With GGA-PBEsol, we obtain for tetragonal Co2PdNi(100) (space group I-4m2) (7.3 Å slab) a net magnetic moment μ of 1.20 μ_B/atom.
Calculations on hexagonal Ni3Pt (space group P63/mmc) with r²SCAN yield a transverse wave speed cT in a polycrystalline solid of 2.457 km/s and a Debye temperature derived from elastic moduli of 358.9 K.